With HSE06 ΔSCF on r2SCAN+rVV10 geometries, we obtain for an N atom (in C10H24N3W; bonded to C and W; one of 2 alike) of the adsorbed product of the step O-H* + W(NtBu)2(NMe2)2 → O-W(NtBu)2(NMe2)* + HNMe2 on OH-terminated α-cristobalite SiO$_{2}$(101) bearing 4.9 single Si–OH groups per square nanometer (coverage 0.61 × 10¹⁴ cm⁻²) (remark: not checked against measurements; the product may have lower forms) a core-level N 1s binding-energy shift (relative to N bonded to C and W in gaseous W(NtBu)2(NMe2)2) of 0.62 eV.